Bi$_{2}$Pd$_{3}$Se$_{6}$ [I$\bar{4}$3m]; HSE; total magnetic moment per atom: 0.00 μB per atom